Calculated properties

InAs/In0.125Ga0.875Sb on GaSb(110)
functional: HSE06 + spin-orbit coupling
CBO (second layer relative to the first layer): 0.868 eV
VBO (first layer relative to the second layer): -0.651 eV
calculated band gap E_g of the first layer: 0.253 eV
calculated band gap E_g of the second layer: 0.470 eV

Mg0.8125Cd0.1875S/Mg0.9375Hg0.0625S heterostructure on a (001) GaAs substrate
functional: HSE06 + spin-orbit coupling
CBO (second layer relative to the first layer): -0.082 eV
VBO (first layer relative to the second layer): 0.002 eV
calculated band gap E_g of the first layer: 3.889 eV
calculated band gap E_g of the second layer: 3.809 eV